DFT-r2SCAN run on trigonal Ba₃CaRh₂O₉ (P3̄m1) finished: unit-cell parameter a = 5.802 Å, c = 7.158 Å
DFT-r2SCAN run on tetragonal PdAu₉Ag₂ (P4/mmm), Ga(Au) defect (site 3 of 4), sublattice concentration 1/36 finished: unit-cell parameter a = 4.097 Å, c = 12.30 Å, ⟨d⟩ from the doped site to its 12 NNs = 2.882 Å, relative change in volume per atom = -0.238 %
DFT-r2SCAN run on GaAl3PSb3 (Amm2), Se substituting for P, 25% Se finished: unit-cell parameter a = 4.287 Å, b-axis lattice constant = 8.504 Å, c = 11.94 Å, ⟨d⟩ from the doped site to its 4 NNs = 2.636 Å, relative change in volume per atom = 1.279 %
DFT-r2SCAN run on rhombohedral BaPd₂Ge (R3̄m) finished: unit-cell parameter a = 4.406 Å, c = 16.77 Å, density ρ = 7.468 g/cm3, mean nearest-neighbour distance = 2.766 Å, smallest interatomic separation = 2.591 Å